Computed values

Compound	Symmetry	Case	Theory	Formation energy [eV/atom]	observed
Li3N	Fm-3m	-	HSE	-0.24	Li3N (P6/mmm): formation enthalpy -164 kJ/mol
BaCaBe4N4	P4/nbm	-	r2SCAN+rVV10	-1.26	-
Ca2PdAg	Fm-3m, #225	-	GGA-PBE	-0.50	-
Sr3MnNb2O9	P321, #150	-	r2SCAN+U	-3.14	-
wüstite (FeO)	-	spin polarisation off	r2SCAN+U	-0.61	FeO (wuestite, Fm-3m): formation enthalpy -272.04 kJ/mol, or -1.4098 eV/atom (298.15 K)
Rb4Cu4S5	Cmmm, #65	-	r²SCAN	-0.80	-
CsAlPoTe	Fmmm, #69	-	HSEsol	-0.83	-
LaNb3O6	Immm	-	r2SCAN+D4	-2.91	-
La2NiGaO6	P21/c, #14	-	r2SCAN+U	-2.74	-
RbPd4As2	R-3m, #166	-	r²SCAN	-0.40	-
SrMgCoIn4	P4/mmm, #123	-	r²SCAN	-0.17	-
KNiAs	P4/nmm, #129	-	r2SCAN+rVV10	-0.39	-
Ba7O2(O2)5	I4mm, #107	-	r²SCAN	-2.21	-
RbScInSe3	C2/m, #12	-	r2SCAN+rVV10	-1.43	-
NaCoO2	Pna21, #33	-	r2SCAN+U	-1.41	-
RbCoMn3O8	Cm	-	r2SCAN+rVV10	-2.00	-
GdYSc4Al4	P-421m, #113	-	r²SCAN	-0.38	-
KRe3O2N4	Cm, #8	-	r2SCAN+rVV10	-0.61	-
RbLiMgO2	C2/m, #12	-	r²SCAN	-2.10	-
NdThGeP	I-4m2	-	r2SCAN+rVV10	-1.35	-
LiAlTe2	Pna21, #33	-	r²SCAN	-0.85	-
α-Hg2MoO4	C2/c	-	r2SCAN+U	-1.30	-
LaCo2Si3	Cmcm, #63	-	r²SCAN	-0.60	-
CsCu2Sc3Te6	C2/m	-	r²SCAN	-1.15	-